Fe2RuCd3 (space group P4/mmm)
functional: r2SCAN meta-GGA
density of states within about 0.2 eV of the Fermi level: 0.524 states/eV per atom
spin polarisation near the Fermi level: -44.43 %
largest spin moment on one atom: 2.979 μB

AlTiIrNb (space group F4̄3m), in the NbIrCuAl lattice
functional: HISS
density of states within about 0.2 eV of the Fermi level: 0.043 states/eV per atom
spin polarisation near the Fermi level: 92.04 %
largest spin moment on one atom: 1.835 μB

SrPd5 (space group P6/mmm)
functional: DFT (PBEsol)
density of states within about 0.2 eV of the Fermi level: 0.902 states/eV per atom
shear modulus (Hill average): 57.02 GPa
Young's modulus (Hill average): 149.2 GPa
elastic constant C11: 188.0 GPa
elastic constant C12: 86.60 GPa
elastic constant C13: 95.50 GPa

La4In2O (space group I4/mmm)
functional: DFT-LDA
density of states within about 0.2 eV of the Fermi level: 0.805 states/eV per atom

molybdenum diphosphide (MoP₂) (space group C2/m), pressure: 9 GPa
functional: HSE06 hybrid DFT
density of states within about 0.2 eV of the Fermi level: 0.109 states/eV per atom

ZnNbSc₂ (space group P4/mmm), (100)-plane biaxial strain: -3.6%
functional: r2SCAN meta-GGA
density of states within about 0.2 eV of the Fermi level: 0.825 states/eV per atom
mean Fermi velocity: 3.392 10⁵ m/s
energy relative to the unstrained cell: 28.63 meV/atom
mean in-plane stress, positive in tension: -6.180 GPa

TlCu₄Ca (space group F4̄3m)
functional: r2SCAN meta-GGA
density of states within about 0.2 eV of the Fermi level: 0.463 states/eV per atom

MoVTi₂N₂ (space group Imm2), uniaxially strained by -2% along [001]
functional: r2SCAN meta-GGA
density of states within about 0.2 eV of the Fermi level: 0.651 states/eV per atom
energy relative to the unstrained cell: 2.881 meV/atom
uniaxial stress, positive in tension: -3.810 GPa

SnNiZr₄ (space group I422)
functional: r2SCAN+rVV10
density of states within about 0.2 eV of the Fermi level: 1.128 states/eV per atom

AlGa₃P₂Sb₂ (space group P3m1), +2% strain along [112̄0], no Poisson relaxation
functional: SCAN
density of states within about 0.2 eV of the Fermi level: 0.032 states/eV per atom

TiSSe (space group R3̄m)
functional: r2SCAN meta-GGA
density of states within about 0.2 eV of the Fermi level: 0.180 states/eV per atom

Au₂W₃Ti₃ (space group R32)
functional: rev-vdW-DF2
density of states within about 0.2 eV of the Fermi level: 0.984 states/eV per atom

Bi₂HgAgAs₂ (space group Pm)
functional: optPBE-vdW
density of states within about 0.2 eV of the Fermi level: 0.377 states/eV per atom

InB₂AlSb₄ (space group R3m)
functional: GAM
density of states within about 0.2 eV of the Fermi level: 0.118 states/eV per atom

Ga₃P₂Bi (space group P3m1)
functional: DFT (PBEsol)
density of states within about 0.2 eV of the Fermi level: 0.166 states/eV per atom

iridium dioxide (IrO₂) (space group P4₂/mnm), uniaxially strained by +3% along [001]
functional: r2SCAN meta-GGA
density of states within about 0.2 eV of the Fermi level: 0.479 states/eV per atom
Drude plasma energy (mean over directions): 3.856 eV
Drude plasma energy (in the basal plane): 4.133 eV
Drude plasma energy (along c): 3.232 eV
resistivity times mean free path, ρλ (mean over directions): 12.10 10⁻¹⁶ Ω m²
resistivity times mean free path, ρλ (in the basal plane): 10.94 10⁻¹⁶ Ω m²

GaRuSr₂ (space group R3m), (0001)-plane biaxial strain: -1.5%
functional: DFT (PBEsol)
density of states within about 0.2 eV of the Fermi level: 0.815 states/eV per atom
mean Fermi velocity: 3.597 10⁵ m/s
energy relative to the unstrained cell: 5.167 meV/atom
mean in-plane stress, positive in tension: -1.806 GPa

CuHfGe (space group P4/nmm)
functional: r2SCAN+SOC
density of states within about 0.2 eV of the Fermi level: 0.313 states/eV per atom

ErCoZn (space group Imma)
functional: HSE06 hybrid DFT
density of states within about 0.2 eV of the Fermi level: 0.357 states/eV per atom
spin polarisation near the Fermi level: 35.22 %
largest spin moment on one atom: 2.965 μB

WTi (space group P2₁/m)
functional: TM
density of states within about 0.2 eV of the Fermi level: 1.161 states/eV per atom
mean Fermi velocity: 3.200 10⁵ m/s

InZnZrHf (space group I4/mmm), pressure: 10 GPa
functional: rVV10
density of states within about 0.2 eV of the Fermi level: 0.774 states/eV per atom

Al₅W (space group R32), +3.6% strain along [11̄00], no Poisson relaxation
functional: PBEsol+SOC
density of states within about 0.2 eV of the Fermi level: 0.265 states/eV per atom

CdNi₆Ta (space group P4/mmm)
functional: HSE06 hybrid DFT
density of states within about 0.2 eV of the Fermi level: 0.485 states/eV per atom

Pb2IrO3 (space group Immm)
functional: r2SCAN-L
density of states within about 0.2 eV of the Fermi level: 0.298 states/eV per atom